Calculations on gaseous Y(OH)(OEt)2⁺ (doublet, cation of: diethoxo(hydroxo)yttrium) with ωB97X-D3(BJ) yield a Hirshfeld atomic charge of Y of 1.10 e, a net Hirshfeld charge of the hydroxide ligand of -0.25 e, a least positive Hirshfeld charge on one ethoxo ligand of -0.19 e, a most positive Hirshfeld charge on one ethoxo ligand of 0.35 e, an unpaired spin population on yttrium from Hirshfeld analysis of 0.01 and an unpaired spin population on the hydroxyl ligand from Hirshfeld analysis of 0.01. Calculations on gaseous Y(OEt)3 (name: triethoxoyttrium) with ωB97X-D3(BJ) yield a Hirshfeld atomic charge of Y of 0.97 e and a Hirshfeld charge per ethoxo ligand of -0.33 e.